Hf₀.₅Zr₀.₅O₂ in the tetragonal P42/nmc structure with Tb replacing 6.25% of the cations, charge-balanced by vacancies on 1.56% of the O sites, fully relaxed, single Hf₁₅Zr₁₅Tb₂O₆₃ SQS / r²SCAN+rVV10 / effective coordination number of Tb 7.8 / mean bond length at Tb sites 2.333 Å / effective coordination number of Hf 6.6 / mean bond length at Hf sites 2.137 Å / effective coordination number of Zr 6.9 / mean bond length at Zr sites 2.162 Å